When a neutral Cu monovacancy (V_Cu) in Au3 Cu1 Pa2 (space group Pmm2, No. 25) is calculated with DFT (r2SCAN), the total magnetic moment change ΔM upon vacancy formation is 0.12 μB. When a neutral N monovacancy (V_N) in Hf2 N4 Sn1 (space group Imma, No. 74) is calculated with DFT (r2SCAN), the total magnetic moment change ΔM upon vacancy formation is 1 μB. When a neutral O monovacancy (V_O) in beta-lithium gallate is calculated with DFT (r2SCAN), the total magnetic moment change ΔM upon vacancy formation is 0.00 μB. We ran DFT (r2SCAN) on a neutral Cd monovacancy (V_Cd) in Al2 As3 Cd1 Cs1 (space group Ama2, No. 40) and found that its total magnetic moment change ΔM upon vacancy formation is 0.00 μB. We ran r2SCAN+rVV10 on a neutral Nb vacancy in NbPdTe5 (space group Pnma) and found that its total magnetic moment change ΔM upon vacancy formation is 0.00 μB. We ran DFT (r2SCAN) on a neutral C vacancy in rock-salt ZrC (space group Fm-3m) and found that its total magnetic moment change ΔM upon vacancy formation is 0.00 μB. We ran DFT (r2SCAN) on a neutral O vacancy in Ag2BiO4 (space group I41/a) and found that its total magnetic moment change ΔM upon vacancy formation is -2.25 μB. When a neutral Ag monovacancy (V_Ag) in Ag1 Li2 Sb1 (space group Cmcm, No. 63) is calculated with r2SCAN+rVV10, the total magnetic moment change ΔM upon vacancy formation is 0.00 μB. We ran r2SCAN+rVV10 on a neutral Se monovacancy (V_Se) in As1 La1 Se3 Sr3 (space group I-43m, No. 217) and found that its total magnetic moment change ΔM upon vacancy formation is 0.91 μB. When a neutral O vacancy in Li3FeAl2O6 (space group Pna21) is calculated with r2SCAN+U, the total magnetic moment change ΔM upon vacancy formation is 0.00 μB. We ran DFT (r2SCAN) on a neutral Fe monovacancy (V_Fe) in Al2 Fe7 Si4 (space group P6/mmm, No. 191) and found that its total magnetic moment change ΔM upon vacancy formation is -4.87 μB. When a neutral O monovacancy (V_O) in Ba4 Fe6 O16 Se1 (space group I-43m, No. 217) is calculated with r2SCAN+rVV10, the total magnetic moment change ΔM upon vacancy formation is 0.00 μB.